Calculated properties

[PBE+D3(BJ)] ordered SnS1.5Se0.5 in Cm, monoclinic, +2.4% biaxial strain in the (100) plane: harmonic mean of the directional hole effective masses = 0.648 m_e, energy relative to the unstrained structure = 10.78 meV/atom, half-trace of the in-plane stress tensor (compression negative) = 2.995 GPa
[DFT-r2SCAN] GeSi2N4 in R3m, rhombohedral, at 4 GPa: harmonic mean of the directional hole effective masses = 0.841 m_e